{"compound": "SnGeS2", "system": "atomically thin sheet", "method": "DFT-PBE", "energy of mixing from GeS and SnS as such sheets [meV/atom]": 0.901}